Calculated properties

We ran r2SCAN meta-GGA on CaCu2Zn2 in I4/mmm, no. 139 and found that its lattice parameter a is 4.149 Å, its c is 20.14 Å, its density is 5.707 g/cm3, its ⟨dNN⟩ is 2.581 Å and its shortest interatomic distance is 2.423 Å.
We ran r2SCAN meta-GGA on a (100)-oriented surface of Mo3NbW in I4mm, no. 107 (11.1 Å film) and found that its γ_surf is 3.62 J/m².
When a (110)-oriented surface of NaCl-type ScSe (3.8 Å film) is calculated with DFT-LDA (remark: doubtful: it includes the strain energy of another functional's geometry), the γ_surf is 1.05 J/m².
When the (001) surface of UPt in Cmcm (4.0 Å film) is calculated with BEEF-vdW (remark: doubtful: it includes the strain energy of another functional's geometry), the γ_surf is 1.36 J/m².